DFT results

Cr3Si-type Nb₃Os by G₀W₀@r²SCAN -> G0W0 electron lifetime at 2 eV 8.7 fs, electron λ_inel (2 eV, G₀W₀) 3.1 nm, electron λ_inel (5 eV, G₀W₀) 0.8 nm, inelastic lifetime τ of 2 eV holes in the G0W0 approximation 6.3 fs, inelastic mean free path (IMFP) of 2 eV holes from G₀W₀ 1.51 nm
Ni3Sb2Te2 (Cm) by G₀W₀@r²SCAN -> G0W0 electron lifetime at 2 eV 6.5 fs, electron λ_inel (2 eV, G₀W₀) 4.7 nm, electron λ_inel (5 eV, G₀W₀) 2.4 nm, inelastic lifetime τ of 2 eV holes in the G0W0 approximation 5.4 fs, inelastic mean free path (IMFP) of 2 eV holes from G₀W₀ 0.56 nm
In₃AsS₃ (R3m) by r²SCAN+rVV10 -> formation energy from the elements -0.28 eV/atom
SnTe(100) slab (Pnma) by r²SCAN+rVV10 -> ionisation energy 4.32 eV
YAgTe₂ (P4̄2₁m), temperature: 300, bands: hse06, doping: 20 by Boltzmann transport at a constant relaxation time (r²SCAN's bands fitted to HSE06's, with spin-orbit coupling) -> Seebeck coefficient at 300 K and an electron concentration of 10²⁰ cm⁻³ in the constant relaxation time approximation -134 uV/K, transport effective mass of electrons for n = 10²⁰ cm⁻³ at 300 K 0.62 m₀, Fermi surface complexity factor at 300 K for an electron concentration of 10²⁰ cm⁻³ 2.5, maximum n-type power factor at 300 K (τ = 10 fs) 9.2 μW/(cm K²), best-axis power factor S²σ at optimal electron doping at 300 K for a relaxation time of 10 fs 19.1 μW/(cm K²), n-type PF_best/PF_worst at 300 K and the optimal doping for the best axis 4.4
Cs₃BAsP(111̄) slab (Cc) by r2SCAN meta-GGA -> surface energy σ 0.17 J/m²
CaSb₂Te₄ (R3̄m) by r2SCAN meta-GGA -> D_calc 5.53 g cm⁻³, energy above the lowest-energy combination of other phases 36 meV per atom, E_coh per atom 2.93 eV/atom
Hf₂ZrCo₉ (R3̄m) by r2SCAN meta-GGA -> maximum local magnetic moment 1.66 μB, net magnetization 0.82 T, absolute value of the spin polarization at EF 51 %, energy by which FM order is favored over the best competing order 31 meV per magnetic atom
Rb₂Mg₅Ga₃ (I4/mmm) by r2SCAN meta-GGA -> formation energy from the elements -0.09 eV/atom
AgZn₂InS₄ (I4̄2m) by r2SCAN meta-GGA -> largest eigenvalue of κ_lat (r2SCAN, phonon BTE, T = 300 K) 3.86 W/m·K
NiSnO₃ (R3̄) by Boltzmann equation in r²SCAN (remark: without scattering by spins) -> anisotropy factor κ_lat(max)/κ_lat(min) at T = 300 K from the BTE with the r2SCAN meta-GGA 1.09, lattice thermal conductivity along the least conductive direction at 300 K (BTE, r2SCAN) 13.16 W/m·K, directionally averaged lattice contribution to the thermal conductivity at 300 K (DFT, r2SCAN) 13.56 W/m·K
Cr2Nb2O11 (R-3m) by r²SCAN+U -> K0 38 GPa
Er₄Rh₇Ge₆ (Im3̄m) by r2SCAN meta-GGA -> V/N 16.8 Å³/atom
Zr8N5 (R-3m) by r2SCAN meta-GGA -> superconducting gap variation across the Fermi surface (r2SCAN, SOC-corrected where applicable) 36 %, clean-limit λL (r2SCAN, SOC-corrected where applicable) 71 nm, intrinsic coherence length ξ0 (r²SCAN, SOC-corrected where applicable) 57 nm, r2SCAN λ⟨ω²⟩ with spin-orbit correction where applied 741 meV², logarithmic average phonon frequency ω_log in r2SCAN, including any spin-orbit correction 25.2 meV
GaAl₃N₄ (Pmn2₁) by a fit to the RPA's screening (on r²SCAN's bands) -> screening wave vector 1.39 Å⁻¹
AcTaO₄ (Cmc2₁) by HSE06 hybrid DFT -> computed direct band gap 4.93 eV, computed band gap with SOC 4.74 eV, D_calc 9.20 g cm⁻³, energy above the lowest-energy combination of other phases -79 meV per atom
La₄Cu₃MoO₁₂ (P2₁/m) by r²SCAN+U (remark: the magnetic order is undecided) -> maximum local magnetic moment 0.62 μB, net magnetization 0.00 T, energy by which FM order is favored over the best competing order -42 meV per magnetic atom
monoclinic Y₂MoO₆ by r2SCAN meta-GGA -> largest eigenvalue of κ_lat (r2SCAN, phonon BTE, T = 300 K) 3.71 W/m·K
trirutile-type MgTa₂O₆ by r2SCAN meta-GGA -> D_calc 7.81 g cm⁻³, energy above the lowest-energy combination of other phases 6 meV per atom, E_coh per atom 6.99 eV/atom
B-Nb2O5 (C2/c) by HSE06 hybrid DFT -> formation energy from the elements -2.73 eV/atom [experimental value: Nb2O5 (high-temperature form, P2/m): formation enthalpy -454 kcal/mol (298 K)]
Cr₂P₄O₁₃ (P2₁/c) by r²SCAN+U -> D_calc 3.19 g cm⁻³, energy above the lowest-energy combination of other phases -2 meV per atom
Ga2Te3 (Cc) by G₀W₀@r²SCAN, before the exciton -> computed G₀W₀ quasiparticle gap (excitonic effects neglected) 1.60 eV
FeRh₄Si₂ (R3̄m) by r2SCAN meta-GGA (remark: the magnetic order is undecided) -> maximum local magnetic moment 3.29 μB, net magnetization 0.52 T, absolute value of the spin polarization at EF 2 %, energy by which FM order is favored over the best competing order 2 meV per magnetic atom
rock-salt BaPo by perturbation theory (r²SCAN) -> ε_inf specified in the AMSET settings 6.0